DFT results

TiAu2Zn (P4/mmm); DFT-PBEsol; near-Fermi-level density of states (DOS, window half-width ≈ 0.2 eV): 0.709 states/eV per atom; average Fermi velocity: 4.784 10⁵ m/s; spin polarization around the Fermi energy: 6.74 %; Voigt–Reuss–Hill shear modulus: 40.37 GPa; Young's modulus (Voigt–Reuss–Hill average): 110.6 GPa; second-order elastic constant C11: 155.1 GPa
FeRhCaAsP (Imm2), under +2.25% shear between [010] and [001]; hybrid DFT (HSE06); near-Fermi-level density of states (DOS, window half-width ≈ 0.2 eV): 0.286 states/eV per atom
Al2AuPtLa (P4/nmm); DFT (LDA); near-Fermi-level density of states (DOS, window half-width ≈ 0.2 eV): 0.638 states/eV per atom
Ga4NiCo2Y (R-3m); HISS; near-Fermi-level density of states (DOS, window half-width ≈ 0.2 eV): 0.343 states/eV per atom
Zn5Ag (Cmmm); DFT (r2SCAN); near-Fermi-level density of states (DOS, window half-width ≈ 0.2 eV): 0.274 states/eV per atom
Rh3ReAs4 (Pm), -1% biaxial strain in the (001) plane; vdW-DF-C09; near-Fermi-level density of states (DOS, window half-width ≈ 0.2 eV): 0.513 states/eV per atom
Pb2AuPtLa (P4/nmm); WC; near-Fermi-level density of states (DOS, window half-width ≈ 0.2 eV): 0.439 states/eV per atom
In4LiY5 (P4/mmm), 3 GPa; DFT (r2SCAN); near-Fermi-level density of states (DOS, window half-width ≈ 0.2 eV): 0.596 states/eV per atom